Computed values

compound; symmetry; case; method; remark; vacuum work function [eV]
ScGe₂; #63; (1 0 0)-oriented surface, d_slab = 7.7 Å; BEEF-vdW; -; 3.50
SnVS₄; #74; (1 1 0)-oriented surface, d_slab = 9.8 Å; r2SCAN; -; 5.86
RbPdF6; R-3m; (11-20) surface, 11.6 Å film; vdW-DF3-opt1; -; 8.83
NiTi₂; -; (101) slab, ~14 Å thick ({310} of the parent cubic lattice), outermost Ti replaced by Sc; r2SCAN; -; 2.76
Au₂ScMgSi₂; #187; (112̄0)-oriented surface, d_slab = 4.2 Å; r²SCAN+SOC; -; 4.37
CaSrGe; #189; (101̄0)-oriented surface, d_slab = 20.8 Å; MS0; doubtful; 2.14
Y2TeS; P63/mmc; (11-20) surface, 6.0 Å film; r²SCAN+SOC; -; 2.82
Au₄BaAs₂; -; (100) slab, film thickness ~12 Å, plane indexed on the ordered lattice; rev-vdW-DF2; -; 3.94
ReFeP; Pnma; (010) surface, 7.5 Å film; LDA; -; 4.88
Ba2Cu3BiO6; P4/mmm; (101) surface, 11.0 Å film; r²SCAN+rVV10; -; 3.45
NiGe; -; (101̄0) slab, ~10 Å thick, outermost Ni replaced by Ru; PBEsol; -; 4.49
RuSnSe; P21/c; (001) surface, 8.8 Å film; r2SCAN; -; 4.61
Ga₂MoTi₃; #123; (1 1 0)-oriented surface, d_slab = 4.5 Å; r2SCAN; -; 4.66
AlRuVTa; #216; (1 1 0)-oriented surface, d_slab = 8.7 Å; PBEsol; -; 4.61
Zn₃CuHf₄; #123; (1 1 0)-oriented surface, d_slab = 9.1 Å; HSE06; -; 4.29
PdTi₂N; #166; (112̄0)-oriented surface, d_slab = 5.9 Å; r²SCAN+D3(BJ); -; 3.43
HfCaN₂; #166; (101̄0)-oriented surface, d_slab = 9.4 Å; HSE12s; doubtful; 3.97
Sn₃Ni; #176; (101̄0)-oriented surface, d_slab = 12.2 Å; optPBE-vdW; -; 4.34
NiPt₂Co; #139; (1 0 0)-oriented surface, d_slab = 5.7 Å; HSE06; doubtful: the cells may be in different spin or electronic states, so their differences needn't come from the stated change; 4.77
InAg₂Mg₂; -; (100) slab, thickness t ≈ 8 Å (ordered-cell indices), Hg substitution at the outermost Ag sites; SCAN+rVV10; -; 4.14
YPt2Pd3; R-3m; (0001) surface, 7.0 Å film; r²SCAN+SOC; -; 4.21
Rh₂CoTe₄; -; (001) slab, thickness t ≈ 12 Å (ordered-cell indices), S substitution at the outermost Te sites; PBEsol; -; 5.10
SnZn₅Sc₆; -; (010) slab, ~7 Å thick ({110} of the parent cubic lattice), outermost Sc replaced by Mg; PBEsol; -; 4.01
TiAl2; P63/mmc; (10-10) surface, 8.8 Å film; HSE06; -; 4.08